PdSn2 (Fm-3m) by PET-OMAD-S (machine-learned potential) => Hill shear modulus 14.50 GPa, Hill-averaged Young's modulus 41.23 GPa, elastic modulus C$_{11}$ 115.7 GPa, elastic modulus C$_{12}$ 73.22 GPa, elastic modulus C$_{44}$ 11.19 GPa, Hill-averaged Poisson ratio 0.421
AgBaAs (P$\bar{6}$m2, hexagonal) by PBEsol => DOS near E$_F$ (about ±0.2 eV) 0.116 states/eV per atom, Hill shear modulus 30.86 GPa, Hill-averaged Young's modulus 77.51 GPa, elastic modulus C$_{11}$ 116.8 GPa, elastic modulus C$_{12}$ 44.49 GPa, elastic modulus C$_{13}$ 21.89 GPa
Sr$_2$IrH$_5$ (I4mm, tetragonal) by LDA => mean atomic volume 13.1 Å³/atom
Na$_3$Cd$_2$Cl$_7$ (I4/mmm, tetragonal) by BLYP (remark: doubtful: it includes the strain energy of another functional's geometry) => formation energy -1.37 eV per atom
Mg$_4$NbPN$_6$ (Cm, monoclinic) by optPBE-vdW (remark: doubtful) => electron band mass 0.99 m_e
MoPt2-type VPt$_2$, +2% equibiaxial strain in (001), other strain components zero by PET-MAD-S 1.6 (machine-learned potential) => lowest zone-center optical phonon frequency (negative if imaginary) 87.78 1/cm
NiAlGe (F$\bar{4}$3m, cubic), uniaxial strain ε = +1.6% along [110] by HSEsol => DOS near E$_F$ (about ±0.2 eV) 0.266 states/eV per atom, average band velocity magnitude at E$_F$ 11.20 10⁵ m/s, energy difference ΔE with respect to the unstrained lattice 1.403 meV per atom, stress along the uniaxial loading direction (positive for tension) 2.568 GPa
NaNCO (Cmcm) by r2SCAN+D3(BJ) (remark: without LO-TO splitting) => highest-frequency Γ mode without LO–TO splitting 2206 1/cm
Zr$_4$GaC$_2$S (P$\bar{6}$m2, hexagonal) by PBEsol => DOS near E$_F$ (about ±0.2 eV) 0.279 states/eV per atom, Hill shear modulus 109.7 GPa, Hill-averaged Young's modulus 265.9 GPa, elastic modulus C$_{11}$ 301.2 GPa, elastic modulus C$_{12}$ 77.29 GPa, elastic modulus C$_{13}$ 89.57 GPa
VMo$_2$CrO$_6$ (R3, rhombohedral), at 6 GPa by HSE12s => mean atomic volume 9.3 Å³/atom
ZrVW (P4/nmm) by MACE-MPA-0 (machine-learned potential) => formation energy 0.06 eV per atom
wurtzite boron monophosphide, +2.25% equibiaxial strain in (11$\bar{2}$0), other strain components zero by GFN1-xTB (tight binding) => lowest zone-center optical phonon frequency (negative if imaginary) 195.9 1/cm
disodium selenate (I$\bar{4}$2m, tetragonal) by PBEsol => static relative permittivity 4.3
RuPt$_3$ (Pmmm, orthorhombic), in the unit cell of RuIr$_3$ by rSCAN => DOS near E$_F$ (about ±0.2 eV) 1.183 states/eV per atom
GaSeS (Pmna, orthorhombic) by HSE06 => calculated electronic band gap 2.23 eV
CaPdH6 (R-3m) by revTPSS => electron band mass 0.35 m_e